Computed values

Task: estimate the HSE06 result for monoclinic InBr2F in C2/m, no. 12.
Answer: theoretical least direct gap 4.08 eV and theoretical band gap with spin-orbit coupling 3.88 eV

Q: What does HSE06 give for triclinic C17H15NO5 in P-1, no. 2?
A: The theoretical least direct gap is 3.44 eV and the theoretical band gap with spin-orbit coupling is 3.44 eV.

Task: estimate the HSE06 result for orthorhombic CdGaCrO4 in Imma, no. 74.
Answer: theoretical least direct gap 3.49 eV

Q: What does HSE06 give for tetragonal BaSrCu4V4O16 in I-42d, no. 122?
A: The theoretical least direct gap is 3.57 eV.

Q: What does HSE06 give for monoclinic rubidium hexatitanate in C2/m, no. 12?
A: The theoretical least direct gap is 4.49 eV and the theoretical band gap with spin-orbit coupling is 4.36 eV.

Task: estimate the HSE06 result for monoclinic Sn2P5O15 in Pc, no. 7.
Answer: theoretical least direct gap 1.78 eV and theoretical band gap with spin-orbit coupling 1.78 eV

Q: What does HSE06 give for monoclinic C15H22O2 in C2, no. 5?
A: The theoretical least direct gap is 4.52 eV and the theoretical band gap with spin-orbit coupling is 4.49 eV.

Task: estimate the HSE06 result for BaCoCr2O8 in C2/m.
Answer: theoretical least direct gap 2.90 eV

Task: estimate the HSE06 result for Rb2LiPS4 in P-1.
Answer: theoretical least direct gap 4.07 eV and theoretical band gap with spin-orbit coupling 4.07 eV

Task: estimate the HSE06 result for Ba3CeMnS6 in R-3c.
Answer: theoretical least direct gap 1.11 eV

Q: What does HSE06 give for monoclinic C20H22F4O6S2 in C2, no. 5?
A: The theoretical least direct gap is 5.26 eV and the theoretical band gap with spin-orbit coupling is 5.24 eV.

Q: What does HSE06 give for rhombohedral KSmS2 in R-3m, no. 166 (remark: 4f levels left out)?
A: The theoretical least direct gap is 3.75 eV.

Task: estimate the HSE06 result for triclinic C10H20N4O3 in P-1, no. 2.
Answer: theoretical least direct gap 5.55 eV and theoretical band gap with spin-orbit coupling 5.47 eV

Task: estimate the r2SCAN+rVV10 result for cubic Gd2CdSe4 in Fd-3m, no. 227.
Answer: theoretical least direct gap 1.02 eV

Q: What does HSE06 give for triclinic BaAlSi5O2N7 in P1, no. 1?
A: The theoretical least direct gap is 5.73 eV and the theoretical band gap with spin-orbit coupling is 5.27 eV.

Q: What does HSE06 give for RbTlGa2Br8 in R-3?
A: The theoretical least direct gap is 4.59 eV, the theoretical band gap with spin-orbit coupling is 4.24 eV and the theoretical least direct gap with spin-orbit coupling is 4.45 eV.